DFT results

At the DFT-PBEsol level, monoclinic Ba2SrCaTe4 (P2/m) shows an energy of formation of -1.73 eV per atom. According to HSE06+D3(BJ), rhombohedral VTe2 (R3m) (at 1 GPa) has a density of states within about 0.2 eV of the Fermi level of 0.122 states/eV per atom, a spin polarisation near the Fermi level of 56.06 % and a largest spin moment on one atom of 1.435 μB. At the DFT-PBEsol level, NaAg2AlCl6 (R3) (+0.8% biaxial strain in the (10-10) plane) shows a calculated smallest direct gap of 2.530 eV. At the evGW@r2SCAN level, orthorhombic GaAlPAs (Pmm2) (-2% biaxial strain in the (001) plane) shows a calculated band gap of 1.83 eV. At the DFT-r2SCAN level, orthorhombic Ti4MoGeSi2 (Cmmm) shows a density of 5.784 g/cm³, a mean distance to the nearest neighbour of 2.709 Å, a lattice constant a of 5.694 Å, a lattice constant b of 14.75 Å and a lattice constant c of 5.692 Å. At the SOGGA level, tetragonal Mn2FeAl3 (P4/mmm) (+2% biaxial strain in the (001) plane) shows a density of states within about 0.4 eV of the Fermi level of 0.907 states/eV per atom and a largest spin moment on one atom of 2.093 μB. According to HSE06+D3, Ge2S3H2 (R-3) (+1.5% biaxial strain in the (0001) plane) has a calculated smallest direct gap of 3.849 eV, an energy relative to the unstrained cell of 0.277 meV/atom and a mean in-plane stress, positive in tension of 0.164 GPa. At the DFT-PBEsol level, CaNiSi2 (P63/mmc) shows a lowest optical phonon at the zone centre (negative if imaginary) of 91.59 cm⁻¹. According to DFT-r2SCAN, orthorhombic Hf3Ta4TiSi4 (Amm2) (+2% biaxial strain in the (001) plane) has a volume of 17.3 Å³ per atom. At the DFT-PBEsol level, tetragonal HfTa2Ge2 (P4/mbm) shows a density of states within about 0.2 eV of the Fermi level of 0.268 states/eV per atom. According to DFT-r2SCAN, orthorhombic Ir3PtCu2Al10 (Amm2) has an energy of formation of -0.60 eV per atom. At the DFT-r2SCAN level, tetragonal CdTiGa2 (P4/mmm) shows an elastic constant C13 of 64.01 GPa, an elastic constant C33 of 187.8 GPa, an elastic constant C44 of 44.28 GPa, a Poisson's ratio (Hill average) of 0.279, a longitudinal speed of sound in a polycrystal of 4.827 km/s and a transverse speed of sound in a polycrystal of 2.673 km/s. At the SCAN level, tetragonal MgBi2O6 (P-421m) shows an energy of formation of -1.24 eV per atom. At the DFT-r2SCAN level, orthorhombic CoGe2 (Cmce) shows a volume of 14.1 Å³ per atom. At the DFT-PBEsol level, monoclinic FeAuSb4 (P2/m) (+1.5% biaxial strain in the (001) plane) shows a volume of 22.9 Å³ per atom. At the MACE-MPA-0 (machine-learned potential) level, cubic MnAu2Ga (Fm-3m) shows a bulk modulus of 118 GPa. At the MACE-MPA-0 (machine-learned potential) level, V7Fe (I4/mmm) shows a lowest optical phonon at the zone centre (negative if imaginary) of 164.5 cm⁻¹. According to TPSS, trigonal YV2O6 (P-31m) (remark: doubtful: it includes the strain energy of another functional's geometry) has an energy of formation of -2.71 eV per atom. According to DFT-PBEsol, rhombohedral La4RhAu2In (R-3m) (at 1.5 GPa) has a volume of 25.1 Å³ per atom. According to DFT-PBEsol, tetragonal Hf3TaTi4 (P4/mmm) (on the lattice of Hf3TaMn4) has a mean distance to the nearest neighbour of 2.662 Å and a mean distance from the Ti site to its first shell of neighbours of 2.789 Å. According to DFT-r2SCAN, tetragonal Mn2AlPt (P4/mmm) (remark: not the ground state) has a volume of 14.4 Å³ per atom. According to PBEsol+SOC, monoclinic CaTaO2 (C2/m) (on the lattice of CaVO2) has a calculated band gap of 0.00 eV. According to PET-OMat-S (machine-learned potential), 2H-CuAlO2 (P63/mmc) (+0.8% uniaxial strain along [11-20]) has an energy relative to the unstrained cell of 0.494 meV/atom and a uniaxial stress, positive in tension of 1.939 GPa. According to DFT-HSE06, triclinic Li2ZnBr2I2 (P1) (+2% uniaxial strain along [010]) has a calculated band gap of 4.55 eV. According to HISS, monoclinic NiSn (C2/m) has a calculated band gap of 0.00 eV. At the rMS-RPBEl level, hexagonal Ru6Ge2Si (P-62m) shows an energy of formation of -0.11 eV per atom. At the HLE17 level, monoclinic SnCdSSe (P2/m) (-2.4% biaxial strain in the (001) plane) shows a median energy of the optical transitions of 3.590 eV. According to PET-OMat-S (machine-learned potential), MnFe14Co (Cmmm) (+1% uniaxial strain along [100]) has an energy relative to the unstrained cell of 0.553 meV/atom and a uniaxial stress, positive in tension of 1.520 GPa. At the r2SCAN+rVV10 level, monoclinic GeH2I2 (C2/m) (remark: doubtful) shows a hole mass (harmonic mean over directions) of 1.205 m_e. According to DFT (LDA), tetragonal Mn2PbAl (P4/mmm) (on the lattice of Mn2GaAl) has a density of states within about 0.2 eV of the Fermi level of 0.917 states/eV per atom, a mean Fermi velocity of 2.675 10⁵ m/s, a spin polarisation near the Fermi level of -68.32 % and a largest spin moment on one atom of 1.394 μB. At the DFT (LDA) level, K2NiF4-type Ca2GeO4 (I4/mmm) shows a hole mass (harmonic mean over directions) of 1.229 m_e. According to DFT-r2SCAN, Ir3P2 (P-4m2) has a density of 14.73 g/cm³, a mean distance to the nearest neighbour of 2.283 Å, a lattice constant a of 3.452 Å, a lattice constant c of 6.041 Å and a mean distance from the Ir site to its first shell of neighbours of 2.437 Å.